{"compound": "SrPd2Al", "space_group": "Pmmn", "system": "(010) surface, 10.3 Å film", "method": "LDA", "remark": "doubtful", "electronic DOS in a window of about ±0.2 eV centered on the Fermi energy [states/eV per atom]": 0.374}
{"compound": "YNbSn", "space_group": "P4/nmm", "method": "HISS", "electronic DOS in a window of about ±0.2 eV centered on the Fermi energy [states/eV per atom]": 0.788}
{"compound": "Hf3TiIn", "space_group": "Cmcm", "method": "r2SCAN+SOC", "electronic DOS in a window of about ±0.2 eV centered on the Fermi energy [states/eV per atom]": 0.852}
{"compound": "Sc2SbBi (010) surface", "space_group": "Pbcm", "system": "7.2 Å slab", "method": "HSE06", "electronic DOS in a window of about ±0.2 eV centered on the Fermi energy [states/eV per atom]": 0.065}
{"compound": "RhPt2Al3", "space_group": "P4/mmm", "system": "(110) surface, 10.3 Å film", "method": "r2SCAN+SOC", "electronic DOS in a window of about ±0.2 eV centered on the Fermi energy [states/eV per atom]": 0.300}
{"compound": "Fe2Pt (001) surface", "space_group": "I41/amd", "system": "11.3 Å slab", "method": "r2SCAN", "electronic DOS in a window of about ±0.2 eV centered on the Fermi energy [states/eV per atom]": 0.839, "spin polarization near E_F [%]": -63.38, "largest atomic spin magnetic moment [μB]": 3.393}
{"compound": "La2RuIr3 (10-10) surface", "space_group": "P63/mmc", "system": "9.4 Å slab", "method": "PBEsol", "electronic DOS in a window of about ±0.2 eV centered on the Fermi energy [states/eV per atom]": 0.917}
{"compound": "ZrRuAl (100) surface", "space_group": "Cmcm", "system": "8.2 Å slab", "method": "optPBE-vdW", "electronic DOS in a window of about ±0.2 eV centered on the Fermi energy [states/eV per atom]": 0.625}
{"compound": "MnRuCoGa (110) surface", "space_group": "F-43m", "system": "4.1 Å slab", "method": "HISS", "electronic DOS in a window of about ±0.2 eV centered on the Fermi energy [states/eV per atom]": 0.316, "spin polarization near E_F [%]": -9.56, "largest atomic spin magnetic moment [μB]": 4.481}
{"compound": "La3In2", "system": "thin (010)-oriented layer, approx. thickness 7 Å, Al instead of the outermost In", "method": "v2-sregTM", "electronic DOS in a window of about ±0.2 eV centered on the Fermi energy [states/eV per atom]": 1.188}
{"compound": "Ti3TaRu2 (110) surface", "space_group": "P4/mmm", "system": "4.3 Å slab", "method": "r2SCAN", "electronic DOS in a window of about ±0.2 eV centered on the Fermi energy [states/eV per atom]": 0.970}
{"compound": "BaIrGa2 (10-10) surface", "space_group": "P63/mmc", "system": "3.7 Å slab", "method": "HSE06", "electronic DOS in a window of about ±0.2 eV centered on the Fermi energy [states/eV per atom]": 0.503}
{"compound": "LaCo2Ga5 (100) surface", "space_group": "Immm", "system": "9.9 Å slab", "method": "PBEsol", "electronic DOS in a window of about ±0.2 eV centered on the Fermi energy [states/eV per atom]": 0.649}
{"compound": "SrLaSi4", "space_group": "I-4m2", "method": "LDA", "electronic DOS in a window of about ±0.2 eV centered on the Fermi energy [states/eV per atom]": 0.352}
{"compound": "MgPd2Cu", "space_group": "Fm-3m", "method": "vdW-DF3-opt2", "electronic DOS in a window of about ±0.2 eV centered on the Fermi energy [states/eV per atom]": 0.180, "average Fermi velocity [10⁵ m/s]": 9.563}
{"compound": "Au3Ag4", "space_group": "Immm", "system": "(010) surface, 4.1 Å film", "method": "r2SCAN", "remark": "doubtful", "electronic DOS in a window of about ±0.2 eV centered on the Fermi energy [states/eV per atom]": 0.303}
{"compound": "FePd3Cu", "space_group": "Cmcm", "method": "PBEsol", "electronic DOS in a window of about ±0.2 eV centered on the Fermi energy [states/eV per atom]": 0.553, "spin polarization near E_F [%]": -43.46, "Voigt–Reuss–Hill shear modulus [GPa]": 72.23, "isotropic Young's modulus in the Voigt–Reuss–Hill (VRH) scheme [GPa]": 192.7, "largest atomic spin magnetic moment [μB]": 3.237, "Hill-averaged Poisson ratio": 0.334}
{"compound": "CuZn3Ga", "space_group": "Cmcm", "method": "LDA", "electronic DOS in a window of about ±0.2 eV centered on the Fermi energy [states/eV per atom]": 0.206}
{"compound": "NbTi2C3 (10-10) surface", "space_group": "P-3m1", "system": "10.7 Å slab", "method": "OFR2", "electronic DOS in a window of about ±0.2 eV centered on the Fermi energy [states/eV per atom]": 0.282}
{"compound": "Hf2Sn (001) surface", "space_group": "I4/mmm", "system": "4.8 Å slab", "method": "vdW-DF-C09", "electronic DOS in a window of about ±0.2 eV centered on the Fermi energy [states/eV per atom]": 1.423}
{"compound": "HfCo4Ge6 (100) surface", "space_group": "I-42m", "system": "9.2 Å slab", "method": "PBEsol", "electronic DOS in a window of about ±0.2 eV centered on the Fermi energy [states/eV per atom]": 0.692}
{"compound": "Fe8Sn (100) surface", "space_group": "I4/mmm", "system": "11.3 Å slab", "method": "r2SCAN", "electronic DOS in a window of about ±0.2 eV centered on the Fermi energy [states/eV per atom]": 0.663, "spin polarization near E_F [%]": -52.53, "largest atomic spin magnetic moment [μB]": 3.071}
{"compound": "Li2CaAg2P2", "space_group": "R-3m", "method": "r2SCAN+D4+SOC", "electronic DOS in a window of about ±0.2 eV centered on the Fermi energy [states/eV per atom]": 0.074}
{"compound": "Fe2Pd8Ag", "system": "(100) film, about 13 Å thick (on the ordered crystal's own axes), with Ru for the outermost Fe", "method": "r2SCAN", "electronic DOS in a window of about ±0.2 eV centered on the Fermi energy [states/eV per atom]": 0.697, "spin polarization near E_F [%]": -38.57, "largest atomic spin magnetic moment [μB]": 3.549}